ScN (space group Fm-3m), in shear on (111) along [11-2], other stresses relaxed; HSE06 on r²SCAN geometries (remark: past the first instability in r2SCAN; on a coarse k-mesh that may miss the band edges); band gap (at r2SCAN's highest stress) 0.32 eV
BeTe (space group #216), in shear on (111) along [-1-12], other stresses relaxed; DFT-r2SCAN (remark: on a k-mesh that may miss the band edges); calculated band gap (at 31.5% shear strain) 0.52 eV
SiO₂ (space group #136), rutile-type structure, in tension along [001], other stresses relaxed; HSE06 on r²SCAN geometries (remark: past the first instability in r2SCAN; on a coarse k-mesh that may miss the band edges); band gap (at r2SCAN's highest stress) 4.99 eV
ZnO (space group #186), wurtzite structure, under a constant hydrostatic tension of 2 GPa, in tension along [0001], other stresses relaxed, stress and strain counted from the hydrostatic state; HSE06 on r²SCAN geometries (remark: on a coarse k-mesh that may miss the band edges); band gap (at r2SCAN's highest stress) 1.74 eV